{"compound": "the aqueous cleavage of the Si-N bond of Si(NH2)3-NH2 (a cluster model of silicon nitride) by HF", "system": "4 further explicit waters, etchant at 1 mol/L, associative path", "method": "PBE0-D3(BJ)/SMD//B3LYP-D4", "remark": "this method missed its lab check", "ΔG(separated reactants → reactant complex) at 25 °C [kJ mol⁻¹]": -11.5, "first transition-state free energy referenced to the reactants at infinite separation (silicon–fluorine bond formation, 25 °C) [kJ mol⁻¹]": 14.4, "Gibbs free energy of the intermediate (adduct) relative to the separated reactants at 25 °C [kJ mol⁻¹]": -49.5, "Gibbs energy of the Si–N cleavage transition state (TS2) at 25 °C measured from the reactants at infinite separation [kJ mol⁻¹]": -25.6, "ΔG(separated reactants → product complex) at 25 °C [kJ mol⁻¹]": -95.0}
{"compound": "aqueous-phase reaction in which H2SO5 oxidizes the Ge-H bond of a GeH(SiH3)2-H cluster used to model SiGe", "system": "3 additional explicit water molecules, 1 M preassociated etchant, single-step oxidation", "method": "LC-ωPBE-D3(BJ)/SMD//B3LYP-D4", "remark": "this method missed its lab check", "ΔG(separated reactants → reactant complex) at 25 °C [kJ mol⁻¹]": 31.6, "GTS − G_reactants (separated reactants) for forming Ge-O and H-O, breaking Ge-H and O-O and transferring H, at 25 °C [kJ mol⁻¹]": 146.1, "ΔG(separated reactants → product complex) at 25 °C [kJ mol⁻¹]": -358.7}
{"compound": "attack of aqueous F⁻, accompanied by NH4⁺, on SiGe (modeled by the SiH(OH)2-GeH3 cluster) with rupture of the Si–Ge bond", "system": "associative route in 1 M pre-associated etchant with 3 extra explicit solvent waters", "method": "LC-ωPBE-D3(BJ)/SMD//B3LYP-D4", "remark": "this method missed its lab check", "ΔG(separated reactants → reactant complex) at 25 °C [kJ mol⁻¹]": 11.2, "first transition-state free energy referenced to the reactants at infinite separation (silicon–fluorine bond formation, 25 °C) [kJ mol⁻¹]": 36.2, "free energy of intermediate 1 (adduct) at 25 °C with respect to the separated reactants [kJ mol⁻¹]": 30.8, "Gibbs energy of the Si–Ge cleavage transition state (TS2) at 25 °C measured from the reactants at infinite separation [kJ mol⁻¹]": 52.7, "relative free energy of the bond-cleaved second intermediate bearing a new group on its center (25 °C, sum of isolated reactants set to zero) [kJ mol⁻¹]": 31.3, "Gibbs free energy of TS3 (H transfer) relative to the separated reactants at 25 °C [kJ mol⁻¹]": 34.5}
{"compound": "HF2⁻-mediated Zr–O bond scission in the ZrO2 model cluster Zr(OH)F2-OZr(OH)3 in water", "system": "3 additional explicit water molecules, 1 M etchant, pathway in which the metal first binds the incoming group", "method": "ωB97M-V/C-PCM//B3LYP-D4", "remark": "this method missed its lab check; includes the metal's uptake of water; the metal may hold too few waters; forms with a further bridge, which can be much lower, were left out", "ΔG(separated reactants → reactant complex) at 25 °C [kJ mol⁻¹]": -115.3, "free energy of TS1 (Zr–F formation with H transfer) relative to the isolated reactants at 25 °C [kJ mol⁻¹]": -115.2, "free energy of intermediate 1 (bond not yet cleaved, new ligand other than water bound to the metal) at 25 °C with respect to the separated reactants [kJ mol⁻¹]": -194.7, "Gibbs energy of the second transition state relative to the separated reactants (Zr-F forms, Zr-O breaks and H transfer, 25 °C) [kJ/mol]": -168.7, "relative free energy of the bond-intact second intermediate bearing a new non-aqua ligand on the metal (25 °C, sum of isolated reactants set to zero) [kJ mol⁻¹]": -227.8, "G(TS3, Zr-O breaking) − ΣG(isolated reactants) at 25 °C [kJ mol⁻¹]": -186.6}
{"compound": "aqueous oxidation of the Si-P bond of SiH2(OH)-PH2 (a cluster model of phosphorus-doped silicon) by H2O2 with HCl", "system": "3 more explicit waters, c(etchant) = 1 mol/L, etchant preassembled, oxidation in multiple steps", "method": "ωB97M-V/C-PCM//B3LYP-D4", "remark": "this method missed its lab check", "ΔG(separated reactants → reactant complex) at 25 °C [kJ mol⁻¹]": 16.9, "free energy of activation from the separated reactants to the first transition state at 25 °C (Si–O bond formation with 2 hydrogen transfers) [kJ mol⁻¹]": 53.8, "Gibbs free energy of the intermediate (adduct) relative to the separated reactants at 25 °C [kJ mol⁻¹]": 48.7, "Gibbs free energy of TS2 (P–O bond formation, Si–P and O–O bond cleavage, H transfer) relative to the separated reactants at 25 °C [kJ mol⁻¹]": 98.6, "ΔG(separated reactants → product complex) at 25 °C [kJ mol⁻¹]": -412.0}
{"compound": "B-O bond-breaking reaction in wet etching of borosilicate glass (modeled as a B(OH)F-OSi(OH)3 cluster) by aqueous HF", "system": "associative attack at 1 molar etchant, with 3 more water molecules included explicitly", "method": "ωB97M-V/SMD//B3LYP-D4", "remark": "this method missed its lab check", "ΔG(separated reactants → reactant complex) at 25 °C [kJ mol⁻¹]": 14.6, "ΔG(separated reactants → product complex) at 25 °C [kJ mol⁻¹]": -10.2}
{"compound": "hydrolytic Si–N scission by the acid H3O⁺(aq) in a SiF3-NHSi(OH)3 cluster representing silicon nitride", "system": "associative attack at 1 molar etchant, with 3 more water molecules included explicitly", "method": "PBE0-D3(BJ)/SMD//B3LYP-D4", "remark": "this method missed its lab check", "ΔG(separated reactants → reactant complex) at 25 °C [kJ mol⁻¹]": 27.5, "first transition-state free energy referenced to the reactants at infinite separation (silicon–oxygen bond formation, 25 °C) [kJ mol⁻¹]": 53.5, "free energy of intermediate 1 (adduct) at 25 °C with respect to the separated reactants [kJ mol⁻¹]": 42.0, "Gibbs free energy change from the isolated reactants to the second transition state (hydrogen transfer) at 25 °C [kJ mol⁻¹]": 52.1, "Gibbs free energy change from the separated reactants to the second intermediate, an adduct, at 25 °C [kJ mol⁻¹]": 52.9, "Gibbs free energy of TS3 (H transfer) relative to the separated reactants at 25 °C [kJ mol⁻¹]": 49.7}
{"compound": "Si–N bond cleavage in SiH3–NHSiH3 (cluster model of H-rich nitride or polysilazane) by H3PO4 in aqueous solution", "system": "associative attack at 1 molar etchant, with 3 more water molecules included explicitly", "method": "LC-ωPBE-D3(BJ)/SMD//B3LYP-D4", "remark": "this method missed its lab check", "ΔG(separated reactants → reactant complex) at 25 °C [kJ mol⁻¹]": 30.2, "Gibbs free energy of the intermediate (adduct) relative to the separated reactants at 25 °C [kJ mol⁻¹]": -1.1, "Gibbs energy of the Si–N cleavage transition state (TS2) at 25 °C measured from the reactants at infinite separation [kJ mol⁻¹]": 11.6, "ΔG(separated reactants → product complex) at 25 °C [kJ mol⁻¹]": -28.5}